- Cu2IrGa (space group Fm-3m), at 20 GPa: PBEsol DOS near E_F (about ±0.2 eV) 0.411 states/eV per atom, mean Fermi velocity ⟨v_F⟩ 7.254 10⁵ m/s
- MoRuN (molybdenum ruthenium nitride) (space group I-4m2, #119), at 12 GPa: optB88-vdW DOS near E_F (about ±0.2 eV) 0.817 states/eV per atom
- LiCu3 intermetallic (space group I4/mmm, #139), -1.5% (110) biaxial strain, out-of-plane dimension fixed: PBE DOS near E_F (about ±0.2 eV) 0.304 states/eV per atom, mean Fermi velocity ⟨v_F⟩ 8.926 10⁵ m/s, total energy per atom referenced to zero strain 4.112 meV/atom, average in-plane normal stress (+ tensile, − compressive) -3.555 GPa
- ordered Mo0.4W0.6 (space group C2/m, #12), keeping the Nb2W3 lattice: r2SCAN DOS near E_F (about ±0.2 eV) 0.455 states/eV per atom
- HfMoCN (space group P3m1), +3% biaxial strain in the (0001) plane: TPSS DOS near E_F (about ±0.2 eV) 0.493 states/eV per atom, mean Fermi velocity ⟨v_F⟩ 3.807 10⁵ m/s
- Pb2Pd3Al intermetallic (space group R-3m, #166): AM05 DOS near E_F (about ±0.2 eV) 0.521 states/eV per atom
- Zr4WC5 (zirconium tungsten carbide) (space group R-3m, #166), ε_[0001] = +1.2%, uniaxial: PBEsol DOS near E_F (about ±0.2 eV) 0.236 states/eV per atom, total energy per atom referenced to zero strain 2.045 meV/atom, uniaxial stress (tension positive) 4.780 GPa
- rock-salt mercury telluride (space group Fm-3m, #225): PBE+D3 DOS near E_F (about ±0.2 eV) 0.590 states/eV per atom, mean Fermi velocity ⟨v_F⟩ 8.265 10⁵ m/s, energy difference ΔE with respect to the wurtzite phase 40.35 meV/atom
- Ta2N3 (tantalum nitride) (space group P-3m1, #164): PBE DOS near E_F (about ±0.2 eV) 0.376 states/eV per atom
- AuTe2I (space group Pmma): PBE+D3 (remark: doubtful) DOS near E_F (about ±0.2 eV) 0.121 states/eV per atom
- Au3Cd intermetallic (space group Fm-3m, #225): WC DOS near E_F (about ±0.2 eV) 0.280 states/eV per atom, mean Fermi velocity ⟨v_F⟩ 13.82 10⁵ m/s
- ZrCoGe2Si2 (space group C2): PBE DOS near E_F (about ±0.2 eV) 0.594 states/eV per atom
- copper gallium telluride (CuGaTe2) (space group R-3m, #166): rSCAN DOS near E_F (about ±0.2 eV) 0.608 states/eV per atom, mean Fermi velocity ⟨v_F⟩ 6.513 10⁵ m/s
- ThRu2Si2 (thorium ruthenium silicide) (space group I4/mmm, #139): AM05 DOS near E_F (about ±0.2 eV) 0.488 states/eV per atom
- SnGe2Pb2 (space group R3m): rSCAN DOS near E_F (about ±0.2 eV) 0.218 states/eV per atom
- tantalum carbide (TaC) (space group P6_3/mmc, #194), initially wurtzite: revPBE DOS near E_F (about ±0.2 eV) 0.444 states/eV per atom, energy relative to the rock-salt phase 166.8 meV/atom
- MnCoPt6 intermetallic (space group P4/mmm, #123), under +2.25% shear between [001] and [100]: PBEsol DOS near E_F (about ±0.2 eV) 1.195 states/eV per atom, electron spin polarization in an energy window around E_F -24.39 %, maximum site-projected spin moment 3.688 Bohr magnetons, total energy per atom referenced to zero strain 2.837 meV/atom, τ_shear 2.838 GPa
- Na2NiCoAs2 (sodium nickel cobalt arsenide) (space group P-4m2, #115), -2.25% (110) biaxial strain, out-of-plane dimension fixed: PBE DOS near E_F (about ±0.2 eV) 0.673 states/eV per atom, electron spin polarization in an energy window around E_F -2.11 %, maximum site-projected spin moment 1.050 Bohr magnetons, total energy per atom referenced to zero strain 7.094 meV/atom, average in-plane normal stress (+ tensile, − compressive) -2.816 GPa
- lutetium nickel borocarbide (LuNi2B2C) (space group I4/mmm, #139): r2SCAN DOS near E_F (about ±0.2 eV) 0.490 states/eV per atom
- Ag (space group R-3m): SCC-DFTB (tight binding) DOS near E_F (about ±0.2 eV) 0.350 states/eV per atom, mean Fermi velocity ⟨v_F⟩ 10.95 10⁵ m/s
- CdO (space group Fm-3m): LDA DOS near E_F (about ±0.2 eV) 0.048 states/eV per atom
- Pt3Cd3In2 intermetallic (space group Pmm2, #25): PBEsol DOS near E_F (about ±0.2 eV) 0.349 states/eV per atom
- fluorite-type purple plague: PBE DOS near E_F (about ±0.2 eV) 0.306 states/eV per atom, mean Fermi velocity ⟨v_F⟩ 10.95 10⁵ m/s
- ordered Hf0.5Zr0.5 (space group P-6m2, #187), +2% (0001) biaxial strain: r2SCAN DOS near E_F (about ±0.2 eV) 0.743 states/eV per atom, mean Fermi velocity ⟨v_F⟩ 3.827 10⁵ m/s